First-principles data

Compound & Symmetry & System & Theory & Remark & Result & measured \\
\hline
V6Ga2C & I4/mmm & (101) surface, 4.4 Å film & r2SCAN+SOC & doubtful: it includes the strain energy of another functional's geometry & surface energy per unit area 2.29 J/m² & - \\
orthorhombic Fe$_{12}$B$_{5}$Si & Immm & neutral B antisite on the Fe site (3-fold site), 36-atom cell, from the pure elements & r²SCAN & - & E$_{f}$ 1.33 eV & - \\
tetragonal Nb$_{4}$WMo$_{3}$ & P4/mmm & Ta substituting for Mo (site 1 of 2), 1 in 12 & GGA-PBEsol & - & density of states within about 0.4 eV of the Fermi energy 0.732 states/eV per atom & - \\
HfSn3S8 & Pm & - & HSE06+D3(BJ) & - & calculated largest gap near E$_{F}$ 1.091 eV; calculated HOMO-LUMO gap 1.091 eV & - \\
Y$_{2}$GeAs & - & slab model of the (010) surface, about 11 Å thick (on the ordered crystal's own axes), with Sc for the outermost Y & r²SCAN & - & vacuum work function 4.40 eV & - \\
Cd2Zn2SSe3 & R3m & Br substituting for Se (next to 4 Zn), 1 in 12 & HSE & - & calculated largest gap near E$_{F}$ 1.403 eV; calculated HOMO-LUMO gap 0.000 eV & - \\
orthorhombic BaCa$_{2}$MgSe$_{4}$ & Cmcm & I substituting for Se (next to 4 Ca), 1 in 16 & AM05 & - & calculated largest gap near E$_{F}$ 1.975 eV; calculated HOMO-LUMO gap 0.000 eV & - \\
chalcopyrite AgGaS$_{2}$ & I$\bar{4}$2d & B substituting for Ga, 1 in 8 & GGA-PBEsol & - & ΔE$_{sub}$ 1.15 eV & - \\
(010) orthorhombic HfCo$_{6}$Zn$_{5}$ surface & Cmmm & 6.1 Å film & PBEsol+SOC & - & surface energy per unit area 2.08 J/m² & - \\
(001) monoclinic BaTiS$_{4}$ surface & C2/c & 11.1 Å film & HSE & - & electron affinity 3.62 eV & - \\
(110) tetragonal Hf$_{3}$Ru$_{2}$Ir surface & P4/mmm & 9.2 Å film & r²SCAN & - & mean nearest-neighbour distance 2.712 Å; film thickness (nucleus to nucleus) 6.992 Å; min. internuclear distance 2.612 Å & - \\
triclinic RbGaF$_{3}$ & P$\bar{1}$ & - & PET-MAD-S 1.6 (machine-learned potential) & - & cell volume per atom 19.0 A^3/atom & - \\
tetragonal MnPd$_{9}$Au$_{2}$ & P4/mmm & Cu substituting for Au, 1 in 4 & HSE & - & density of states within about 0.4 eV of the Fermi energy 0.468 states/eV per atom; max. atomic spin moment m$_{s}$ 4.464 μB & - \\
monoclinic BaSrTiSe$_{4}$ & P2$_{1}$/m & - & r²SCAN & - & unit-cell parameter a 7.125 Å; b 7.069 Å; c-axis lattice parameter 8.971 Å & - \\
CaCd2TeO6 & R3 & - & GGA-PBEsol & - & m$_{e}$* 0.28 mₑ & - \\
monoclinic BaPbHgO$_{2}$Br$_{2}$ & Cm & - & r²SCAN & - & m$_{e}$* 0.79 mₑ & - \\
tetragonal Sr$_{3}$TiO$_{5}$ & I4/mcm & Rb substituting for Sr (10-fold site), 1 in 12 & BLYP & - & total spin magnetic moment of the cell 1.003 μB; max. atomic spin moment m$_{s}$ 0.206 μB & - \\
MgSc5Se6 & C2/m & neutral Se interstitial, 36-atom cell & GGA-PBEsol & - & density of states within about 0.4 eV of the Fermi energy 0.482 states/eV per atom & - \\
trigonal Hf$_{2}$SnSe$_{4}$Te$_{2}$ & P3m1 & Zr substituting for Hf (next to 3 Se and 3 Te), 1 in 8 & HSE06+D3(BJ) & - & density of states within about 0.4 eV of the Fermi energy 0.117 states/eV per atom & - \\
beta-Lu$_{2}$Si$_{2}$O$_{7}$ & - & Rh substituting for Lu, 1 in 6 & r2SCAN+rVV10 & - & ΔE$_{sub}$ 8.97 eV & - \\
tetragonal Pd$_{6}$AuZn & P4/mmm & - & r²SCAN & - & density of states within about 0.4 eV of the Fermi energy 0.878 states/eV per atom & - \\
orthorhombic Ti$_{13}$Nb$_{3}$ & Amm2 & Ta substituting for Ti (site 1 of 7), 1 in 26 & GGA-PBEsol & - & density of states within about 0.4 eV of the Fermi energy 1.450 states/eV per atom & - \\
As$_{3}$Se$_{4}$ & - & Sb substituting for As (site 1 of 2) in a sheet, 1 in 12 & r²SCAN & - & unit-cell parameter a 3.928 Å; distance between the outermost atomic planes 9.447 Å; average distance from the dopant site to its 6 nearest neighbors 2.839 Å; ΔA$_{atom}$/A$_{atom}$ 1.181 % & - \\
tetragonal MgRhCu$_{2}$ & P4/mmm & neutral Mg vacancy, 32-atom cell & r2SCAN+SOC & - & density of states within about 0.4 eV of the Fermi energy 0.570 states/eV per atom & - \\
trigonal La$_{9}$Co$_{2}$NiBi$_{3}$ & P$\bar{3}$m1 & - & r²SCAN & - & cell volume per atom 30.6 A^3/atom & - \\
(100) orthorhombic Cd$_{5}$S$_{3}$Te$_{2}$ surface & Imm2 & 4.3 Å film & HSE & - & ionization energy 6.30 eV & - \\
SrMgPt2Si2 & P-3m1 & neutral Si vacancy, 54-atom cell, from the pure elements & GGA-PBEsol & doubtful & E$_{f}$ 1.60 eV & - \\
hexagonal Ti$_{5}$NiSb$_{3}$ & P6$_{3}$/mcm & Zr substituting for Ti (8-fold site), 1 in 20 & HSE & - & density of states within about 0.4 eV of the Fermi energy 0.458 states/eV per atom & - \\
monoclinic LiFeAs$_{2}$O$_{7}$ & C2 & Bi substituting for As, 1 in 6 & GGA-PBEsol & doubtful & ΔE$_{sub}$ 2.14 eV & - \\
wurtzite AlAs & P63mc & (11-20) surface, 14.0 Å film & HSE06@PBE & - & electron affinity 3.62 eV & AlAs (F-43m): electron affinity 3.5 eV (300 K) \\
chalcopyrite ZnSnP$_{2}$ & I$\bar{4}$2d & Ge substituting for Sn, 1 in 10 & r2SCAN+rVV10 & - & calculated largest gap near E$_{F}$ 1.331 eV; calculated HOMO-LUMO gap 1.331 eV & undoped ZnSnP2 (I-42d): band gap 1.66 eV (298 K, direct) \\
VW8Mo4 & R-3m & (10-11) surface, 11.4 Å film & GGA-PBEsol & - & vacuum work function 4.17 eV & - \\